Calculated properties

| Compound | System | Theory | Remark | Result |
|---|---|---|---|---|
| elementary step Si$_3$H$_8$* + * → SiH$_3$SiHSiH$_3$* + H* on tetragonal WSi$_2$(112) with Si termination | - | RPBE//rev-vdW-DF2 | not checked against measurements | energy of reaction with all species adsorbed separately -1.31 eV |
| reaction Ru(acac)2(CO)* → Ru(acac)(CO)* + acac* on Ru(0001) | acac: acetylacetonate | RPBE//rev-vdW-DF2 | this method puts whole depositions too far uphill | energy of reaction with all species adsorbed separately -1.04 eV |
| SiCl$_3$F* → SiCl$_2$F* + Cl* on the Si-terminated CoSi$_2$(111) surface | - | rev-vdW-DF2 | not checked against measurements | energy of reaction with all species adsorbed separately -0.80 eV |
| CHCHC* ⟶ C$_2$H$_2$* + C* dissociation on the Si-terminated (111) facet of TiSi$_2$ (C54 phase) | - | RPBE//rev-vdW-DF2 | not checked against measurements; the surface itself rearranges | energy of reaction with all species adsorbed separately -0.13 eV |
| the reaction CH3N(C)CH2* + O* → CH3N(C)CH* + OH* on W(110) | - | rev-vdW-DF2 | not checked against measurements | energy of reaction with all species adsorbed separately 0.83 eV |
| step in which adsorbed AlH3 and adsorbed RhCl3 react to give adsorbed AlH3Cl and adsorbed RhCl2 on Al/Rh-terminated RhAl(110) | - | rev-vdW-DF2 | this method puts whole depositions too far uphill | energy of reaction with all species adsorbed separately -1.14 eV |
| reaction Rh(cyclo[CH2CHCHCHCHCH])(EtCp)* → Rh(EtCp)* + cyclo[CH2CHCHCHCHCH]* on Rh(211) | - | r²SCAN+rVV10//rev-vdW-DF2 | this method puts whole depositions too far uphill; a bond is so stretched that an adsorbate may be little more than its pieces; the slab's lower magnetic state isn't used | energy of reaction with all species adsorbed separately -0.40 eV |
| cyclo[CH$_2$CH$_2$CH$_2$CH$_2$CH$_2$]* → cyclo[CH$_2$CH$_2$CH$_2$CH$_2$CH]* + H* on Si-terminated PtSi(011) (b < a < c) | - | optB88-vdW//rev-vdW-DF2 | not checked against measurements | energy of reaction with all species adsorbed separately -1.04 eV |
| Y$_2$Si$_2$O$_7$ in the amorphous state | reaction Y-O + HF → Y-F + H-O of one molecule with one Y-O bond, one site picked for a low TS, d(Y–O) = 2.41 Å, CN(attacked Y) = 8 O, CN(leaving O) = 1 Si + 3 Y, angles to the bond at O = 96°, 101°, 151° | PBE0-D3(BJ) on r²SCAN+rVV10 geometries | the same calculation in r2SCAN+rVV10 missed its lab check on reaction energies; a learned potential made the glass; other bonds change too; the search is unsure in glasses with a metal; the molecule falls apart with no barrier; the attacked bond doesn't fully break | reaction energy ΔE referenced to the isolated molecule and the bare glass, negative if favorable -1.63 eV |
| hydroxylated m-ZrO$_2$($\bar{1}$11), bridging OH coverage 4.5 nm⁻² | reaction [C4H10O3P]H* + MoO2Cl2 → [C4H10O3P]MoOCl2(OH)* at a full inhibitor layer of butylphosphonic acid (bound by BuPO3H2 + OH* → PC4H10O3* + H2O; 4.5 per nm²), less one molecule per cell,, surface cell area 1.33 nm² | HSE06-D3(BJ)//r²SCAN+rVV10 | not checked against measurements; a chelated product may be lower; the reference layer relaxed to a lower form | reaction energy from the separated reactants to the adsorbed products -0.21 eV |
| amorphous Si$_3$N$_4$ with 4.3 NH$_2$ and 4.3 NH per 100 Å² of surface | reaction N-H* + Ru(EtCp)(dmpd) → N-Ru(EtCp)* + Hdmpd (Ru(EtCp)(dmpd) = (2,4-dimethylpentadienyl)(ethylcyclopentadienyl)ruthenium) at a full inhibitor layer of butanal (bound by butanal → C4H8O*; 0.9 per nm²), surface cell area 1.16 nm² | r²SCAN+rVV10 | not checked against measurements; its edge-sharing tetrahedra may be unusually reactive; one patch of a glass that a learned potential made; the slab has a lower form | reaction energy from the separated reactants to the adsorbed products -0.25 eV; overall reaction energy, separated reactants to separated products 0.68 eV |
| H loss from SiHN(C(CH$_3$)(NCH$_3$))(CH$_3$)* to give SiN(C(CH$_3$)(NCH$_3$))(CH$_3$)* + H* on the Co(0001) facet | - | RPBE//rev-vdW-DF2 | not checked against measurements | energy of reaction with all species adsorbed separately -0.60 eV |
| the reaction Ir(CH2CHCH2)(CO)3* + O* → Ir(CH2CHCH)(CO)3* + OH* on Ir(111) | - | r²SCAN+rVV10//rev-vdW-DF2 | this method puts whole depositions too far uphill; a bond is so stretched that an adsorbate may be little more than its pieces; a ligand is bound by another atom than usual | energy of reaction with all species adsorbed separately 0.26 eV |
| otherwise clean Si(001)-2×1, with one Ge atom in the nearest like top site that isn't bonded to the site | reaction PH2* → PH* + H* (decomposition of an adsorbed fragment; the group's H moves to a surface Si atom that is two bonds from its site, and its P atom bonds to a surface Ge atom that is two bonds from its site) at the two atoms of one dimer (Si-PH2 and Si-H), 2.36 nm² cell | r²SCAN+rVV10 | not checked against measurements; a bare dimer is flat rather than buckled in some state; its electronic state is in doubt | reaction energy -0.09 eV |
| dissociation of MoO(NH)Cl$_2$* into MoOCl$_2$* and NH* on Mo/N-terminated β-Mo$_2$N(001) | - | RPBE//rev-vdW-DF2 | this method puts whole depositions too far uphill | energy of reaction with all species adsorbed separately 0.50 eV |
| a-Al$_2$O$_3$ (7.2 OH/nm²) | reaction [C5H7O2]* + WCl5 → Cl* + [C5H7O2]WCl4* at a full inhibitor layer of acetylacetone (enol) (bound by Hacac + OH* → C5H7O2* + H2O; 3.6 per nm²), less one molecule per cell,, surface cell area 1.11 nm² | rev-vdW-DF2//r²SCAN+rVV10 | not checked against measurements; a surface atom is drawn up, over an unknown barrier; includes a rearrangement of the surface; one patch of a glass that a learned potential made; the slab has a lower form | reaction energy from the separated reactants to the adsorbed products -1.17 eV |